Simulation summary

Na2Dy2B2TeO10 (P21/c) / r2SCAN / max. phonon frequency 1469 cm^-1 / ω$_{LO}$,max at Γ 1465 cm^-1 / first moment of the normalized phonon density of states 440 cm^-1 / T$_D$ derived from the average phonon frequency 845 K / width of the widest forbidden frequency range between phonon bands 212 cm^-1 / phonon zero-point energy E$_{ZP}$ 81.9 meV/atom
monoclinic magnesium tungstate, negative charge carriers (e⁻) / r2SCAN + spin-orbit coupling / Seebeck coefficient S at T = 600 K and doping concentration 1e+18 cm⁻³ -760 uV/K / Seebeck coefficient S at T = 600 K and doping concentration 1e+19 cm⁻³ -562 uV/K / Seebeck coefficient S at T = 600 K and doping concentration 1e+20 cm⁻³ -366 uV/K / Seebeck coefficient S at T = 600 K and doping concentration 1e+21 cm⁻³ -185 uV/K
Mn3O4 (Pbcm), at 600 K / r2SCAN+U / phonon frequency below which 50% of the heat is carried for a grain size of 100 nm 102 cm^-1 / phonon frequency below which 90% of the heat is carried for a grain size of 100 nm 471 cm^-1
MgSrSbF (P4/nmm), at T = 300 K / r2SCAN / phononic part of the thermal conductivity 3.3 W/mK / lattice contribution to thermal conductivity in the isotopically pure limit 3.3 W/mK / lattice thermal conductivity at a grain size of 100 nm 2.4 W/mK / lattice heat diffusivity 2.0 mm²/s / volumetric heat capacity at constant volume 1.65 MJ/(m³ K) / heat-capacity-weighted anharmonic linewidth (% of frequency) 2.5